DFT results

compound, case, method, remark, core-level In 3d binding-energy shift (relative to its element's mean in the defect-free film) [eV]
amorphous InGaZnO_x (In/Ga/Zn molar ratio 1/2/1), "In atom (neighbours O at 2.04, 2.06, 2.16, 2.33, 2.33 and 2.37 Å; nearest metal Ga at 3.16 Å), no defects, quench #8", HSE06 ΔSCF on r2SCAN geometries, not checked against measurements; a learned potential made the glass, 0.06